Simulation summary

We ran DFT-PBEsol on Nb1 Sb1 Ti1 [I4mm] and found that its N(E) within ~0.2 eV of EF is 0.621 states/eV per atom, its average electron speed at the Fermi level is 3.703 10⁵ m/s, its Hill shear modulus is 82.40 GPa, its Hill Young's modulus EH is 209.0 GPa, its elastic modulus C11 is 230.8 GPa and its elastic modulus C12 is 110.4 GPa.